Compound & System & Method & Remark & Result \\
\hline
a parallel bilayer of WSe2 midway between AbA BcB and AbA CaC stacking & under a vertical pressure of 8 GPa, sites lettered from the bottom, anions in capitals & HSE06-D3(BJ) on r2SCAN+rVV10 geometries & not checked against measurements; sensitive to the layer spacing, which this method didn't relax & energy (enthalpy) relative to AbA BcB stacking 82.57 meV per unit cell \\
parallel bilayer of WS2 with its upper layer shifted 1/6 of the cell's long diagonal from AbA AbA stacking & under a vertical pressure of 0.5 GPa, sites lettered from the bottom, anions in capitals, AbA BcB is at 1/3 & r2SCAN+rVV10 & not checked against measurements & energy (enthalpy) relative to AbA BcB stacking 50.39 meV per unit cell; interlayer spacing between the facing atomic planes 3.402 Å; electrostatic potential step (vacuum above minus below) -10.3 mV \\
a parallel bilayer of H-MoTe2 in AbA AbA stacking & under a vertical pressure of 2 GPa, sites lettered from the bottom, anions in capitals & HSE06-D3(BJ) on r2SCAN+rVV10 geometries & not checked against measurements; sensitive to the layer spacing, which this method didn't relax & energy (enthalpy) relative to AbA BcB stacking 287.11 meV per unit cell \\